Calculated properties

Crystal & Symmetry & Method & Result \\
\hline
NbVO5 & Pnma & r²SCAN & electron mass (along c) 0.70 m_e; electron mass (along a) 0.81 m_e; electron mass (along b) 0.81 m_e \\
LiLaTh$_2$N$_4$ & Cmcm & r²SCAN & electron mass (along a) 0.62 m_e; electron mass (along b) 0.79 m_e; electron mass (along c) 1.2 m_e \\
Ba$_6$P$_2$NF$_3$ & C2/m & r2SCAN+rVV10 & electron mass (at 6° from [101]) 0.52 m_e; electron mass (along b) 0.60 m_e; electron mass (at 2° from [10−1]) 0.91 m_e \\
C4H5N5O4 & Pc & r2SCAN+rVV10 & electron mass (along b) 3.4 m_e; electron mass (at 17° from [101]) 4.0 m_e; electron mass (at 13° from [10−1]) 18 m_e \\
Rb$_3$Cd$_2$F$_7$ & I4/mmm & r²SCAN & electron mass (in the ab plane) 0.48 m_e; electron mass (along c) 0.57 m_e \\
KSnS$_4$ & P2$_1$/c & r2SCAN+rVV10 & electron mass (along b) 1.6 m_e; electron mass (at 6° from the normal to the ab plane) 2.0 m_e; electron mass (at 6° from a) 2.4 m_e \\
C$_{14}$H$_6$BiClN$_2$O$_4$ & P$\bar{1}$ & r2SCAN+rVV10 & electron mass (at 18° from [01−1]) 4.5 m_e; electron mass (at 14° from [011]) 5.5 m_e; electron mass (at 8° from the normal to the bc plane) 13 m_e \\
C$_7$H$_7$Cl$_5$Ru & P$\bar{1}$ & r2SCAN+rVV10 & electron mass (at 9° from b) 7.3 m_e; electron mass (at 13° from the normal to the bc plane) 16 m_e \\